First-principles data

Within r²SCAN, AuGaAl (space group F-43m) is found to have a colour CIELAB (L*) of 68, a colour CIELAB (a*) of 22, a colour CIELAB (b*) of -13 and a colour CIELAB (C*) of 25.
tetragonal Pd3SrP (space group P4mm, #99) was studied in r²SCAN, where its colour CIELAB (L*) equals 75, its colour CIELAB (a*) equals 1, its colour CIELAB (b*) equals -2 and its colour CIELAB (C*) equals 2.
Within r²SCAN, orthorhombic CuRhLa (space group Imma, #74) is found to have a colour CIELAB (L*) of 78, a colour CIELAB (a*) of -1, a colour CIELAB (b*) of -2 and a colour CIELAB (C*) of 2.
Within r²SCAN, tetragonal GaIn2AuBa (space group I4mm, #107) is found to have a colour CIELAB (L*) of 80, a colour CIELAB (a*) of 3, a colour CIELAB (b*) of 2 and a colour CIELAB (C*) of 3.